* thermal ALD of Mo on Mo(110) from MoH2Cp2, then O2, then NH3, doses: 10 Pa for 2 s then 100 Pa for 10 s then 100 Pa for 10 s, with 5 s purges: a mean-field microkinetic model on RPBE//rev-vdW-DF2 (worse than guessing on published processes) (remark: this model missed its lab check; the model has no sink for the precursor's carbon, so any that stays limits growth; saturation is unsure, as dense layers rebuild the surface; self-limited growth, with solid Mo4O11 favoured; not yet steady) net Mo growth per cycle (100 °C) 0.20 atoms/nm²
* thermal-mode ALD of MoSi₂, step 1 Mo(PF₃)₆, step 2 SiH₃Cl, on the Si-terminated tetragonal MoSi₂(112) growth surface, doses: 10 Pa for 2 s then 100 Pa for 10 s, with 5 s purges: a mean-field microkinetic model on RPBE//rev-vdW-DF2 (worse than guessing on published processes) (remark: this model missed its lab check; saturation is unsure, as dense layers rebuild the surface; no growth of MoSi2; that may be false, as this functional puts deposition too far uphill) net Mo growth per cycle (400 °C) 0.00 atoms/nm², net Si growth per cycle (400 °C) 0.00 atoms/nm²